DFT results

LAK on r2SCAN geometries gives an In atom (neighbours O at 2.09, 2.10, 2.11, 2.18 and 2.30 Å; nearest metal Ga at 2.99 Å; 5.13 Å from the defect) at an O vacancy (charge +1; the missing O was bonded to 1 In, 2 Ga and 1 Zn; nearest metals Ga at 2.0 Å, In at 2.4 Å, Ga at 2.5 Å, Ga at 2.8 Å and Zn at 2.9 Å) in InGaZnO4 in the amorphous phase (remark: not checked against measurements; a learned potential made the glass; it may ionize in a larger cell; the isotropic part lacks core polarization; this form is never the stable one in HSE06) an isotropic ¹¹⁵In hyperfine coupling of 156 MHz, a principal ¹¹⁵In hyperfine value (smallest in size) of 150 MHz, a principal ¹¹⁵In hyperfine value (middle in size) of 151 MHz and a principal ¹¹⁵In hyperfine value (largest in size) of 166 MHz.